Calculated properties

r2SCAN run on PdAu2Sn2 (C2/c), neutral Au vacancy, 30-atom cell finished: average DOS within approximately ±0.4 eV of the Fermi level = 0.357 states/eV per atom
HSE06 run on ZrV6Sn4 (C2/m), neutral point defect Va_Sn (12-fold site), 33-atom host supercell finished: average DOS within approximately ±0.4 eV of the Fermi level = 0.395 states/eV per atom
HSE06 run on BaMg6Al2 (P4/mmm), point defect Au_Mg (14-fold site), 8.33% Au substitution finished: average DOS within approximately ±0.4 eV of the Fermi level = 0.382 states/eV per atom
mBEEF run on Sc7Cl12 (R-3), Y substituting for Sc (6-fold site), 1 in 14 finished: average DOS within approximately ±0.4 eV of the Fermi level = 0.690 states/eV per atom